Calculated properties

Task: estimate the r²SCAN+SOC + Boltzmann transport with a constant relaxation time result for the lanthanum copper silicide LaCuSi in P63/mmc (r2SCAN structure) (remark: the same calculation in r2SCAN missed its lab check on Hall coefficients for a constant mean free path; the mean Hall coefficient's sign depends on the scattering that is assumed; so anisotropic that a polycrystal's value can lie far from the mean).
Answer: 295 K ordinary Hall coeff. (low field, B along a, − for electrons, + for holes) 6.78 ×10⁻¹⁰ m³/C, ordinary weak-field Hall coefficient at 295 K with the field along the c axis (negative for electron-like carriers) 23.3 ×10⁻¹⁰ m³/C and ordinary ⟨RH⟩ (295 K, B → 0, orientation average) 12.3 ×10⁻¹⁰ m³/C

Task: estimate the HSE06 + Boltzmann transport with a constant relaxation time result for α-V3S (r2SCAN structure) (remark: the same calculation in r2SCAN missed its lab check on Hall coefficients for a constant mean free path).
Answer: 295 K ordinary Hall coeff. (low field, B along a, − for electrons, + for holes) -7.74 ×10⁻¹⁰ m³/C, ordinary weak-field Hall coefficient at 295 K with the field along the c axis (negative for electron-like carriers) 2.27 ×10⁻¹⁰ m³/C and ordinary ⟨RH⟩ (295 K, B → 0, orientation average) -4.40 ×10⁻¹⁰ m³/C